cubic boron arsenide, point defect Se_{As}, charge state +1, free-carrier scattering neglected, defect concentration 1 × 10²⁰ cm⁻³; HSE06 (partly with r2SCAN force constants) + T-matrix and Boltzmann transport (remark: the same calculation in r2SCAN missed its lab check on dopants that give free carriers); mode-averaged phonon-defect scattering rate at 1.5 THz with only the interatomic force constants (IFCs) perturbed: 0.0056 ns⁻¹; mode-averaged phonon-defect scattering rate at 2 THz with only the interatomic force constants (IFCs) perturbed: 0.017 ns⁻¹; mode-averaged phonon-defect scattering rate at 3 THz with only the interatomic force constants (IFCs) perturbed: 0.088 ns⁻¹; mode-averaged phonon-defect scattering rate at 4 THz with only the interatomic force constants (IFCs) perturbed: 0.41 ns⁻¹; mode-averaged phonon-defect scattering rate at 6 THz with only the interatomic force constants (IFCs) perturbed: 1.8 ns⁻¹; mode-averaged phonon-defect scattering rate at 8 THz with only the interatomic force constants (IFCs) perturbed: 5.7 ns⁻¹
amorphous In-Ga oxide (In:Ga = 1:2), O atom (bonded to 3 Ga at 1.84 to 2.08 Å), defect-free, quenched sample 2; HSE06 on r2SCAN geometries (remark: such values missed their lab check; a learned potential made the glass); NQCC C_Q for ¹⁷O: 5.77 MHz
inward diffusion of H at the ferromagnetic Ni(111) surface, 2.1 H atoms per nm², from the lowest-energy site up to 2.15 Å below the surface to the lowest-energy site 2.15–4.3 Å below it, without tunneling; BEEF-vdW + harmonic transition-state theory on rescaled rev-vdW-DF2 geometries and vibrations; log10 k (k in s⁻¹) at 200 °C: 7.4; log10 k (k in s⁻¹) at 300 °C: 8.4; log10 k (k in s⁻¹) at 400 °C: 9.1
amorphous In-Ga-Zn oxide (In:Ga:Zn = 5:1:6), Ga atom (bonded to 4 O at 1.83 to 1.91 Å), defect-free, quenched sample 1; LAK on r2SCAN geometries (remark: such values missed their lab check; a learned potential made the glass); ⁷¹Ga NMR quadrupolar coupling parameter C_Q: 18.3 MHz
Ge-doped ZrO2 in the polar Pca2₁ phase, 12.5% of cation sites, with the dopants aggregated on neighbouring sites, supercell of Zr28Ge4O64, σ_ij = 0 for all components; LDA (remark: not checked against measurements; uncertain, as one strain is very soft); bulk modulus K (VRH): 211 GPa; arithmetic mean of the Voigt and Reuss shear moduli: 91 GPa
2×1-reconstructed Si(100) with both atoms of each dimer terminated by one H apiece, reaction Si-H* + butanal → Si-(butanal·H)*, supercell area of 1.18 nm²; HSE06-D3(BJ)//r2SCAN+rVV10 (remark: not checked against measurements); ΔE, separated reactants → adsorbed products: -1.90 eV
isolated Ru(ads) on biaxially strained Cu(110) (ε = −1.5%, compressive); r2SCAN+rVV10; d_min(adatom–Cu) at the lowest-energy adsorption site: 2.46 Å; vertical distance above the outermost atom of the clean surface, at the minimum-energy site: 1.22 Å; atoms-in-molecules (AIM) charge at the lowest-energy site: -0.04 e; adatom local spin magnetic moment, magnitude, by Hirshfeld analysis at the energetically most favorable site: 2.19 μB
gas-phase reaction Si(CH3)3(OCH3) + SiH(OSiH3)3 → Si(CH3)3(Si(OSiH3)3) + CH3OH, second reactant: a molecular model of a hydride; surface modeled: silica; ωB97X-D3(BJ); Si-Si distance (new bond in the first product): 2.32 Å; Si-Si Mayer bond order (new bond in the first product): 0.89; Hirshfeld atomic charge of the silicon at the reaction centre in the first product: 0.30 e; distance between the newly bonded H and O atoms in the second product: 0.96 Å; MBO of the newly formed H–O bond in product 2: 0.98